Simulation summary

When Cs2ZrSnTe4 (space group P2/c) is calculated with r2SCAN, of the electrons alone, at long wavelengths, the n is 3.181 and the birefringence is 1.227. When Zn(SeCN)2 (space group Fdd2) is calculated with r2SCAN, of the electrons alone, at long wavelengths, the n is 1.603 and the birefringence is 0.244. We ran r2SCAN, of the electrons alone, at long wavelengths on RbVTeO$_6$ (space group P2$_1$, monoclinic) and found that its n is 2.116 and its birefringence is 0.129. When Na$_3$TaSe$_4$ (space group I$\bar{4}$3m, cubic) is calculated with r2SCAN, of the electrons alone, at long wavelengths, the n is 2.259 and the birefringence is 0.000. When lutetium orthotantalate (space group P2$_1$, monoclinic) is calculated with r2SCAN, of the electrons alone, at long wavelengths, the n is 2.204 and the birefringence is 0.122. We ran r2SCAN, of the electrons alone, at long wavelengths on Li$_3$TlCl$_6$ (space group C2/m, monoclinic) and found that its n is 1.832 and its birefringence is 0.118. We ran r2SCAN, of the electrons alone, at long wavelengths on La3NS3 (space group Pnma) and found that its n is 2.529 and its birefringence is 0.029. When CaRe2O8 (space group P-3m1) is calculated with r2SCAN, of the electrons alone, at long wavelengths, the n is 1.587 and the birefringence is 0.034. When calcium metavanadate (space group I4/mmm, tetragonal) is calculated with r2SCAN, of the electrons alone, at long wavelengths, the n is 2.221 and the birefringence is 0.540. When Pb$_2$Sc$_2$O$_5$ (space group Pbam, orthorhombic) is calculated with r2SCAN, of the electrons alone, at long wavelengths, the n is 2.370 and the birefringence is 0.040. When rhombohedral K$_2$Sn$_2$O$_3$ is calculated with r2SCAN, of the electrons alone, at long wavelengths, the n is 2.151 and the birefringence is 0.206. We ran r2SCAN, of the electrons alone on indium titanate (space group Imm2, orthorhombic) and found that its n is 2.034 and its birefringence is 0.199.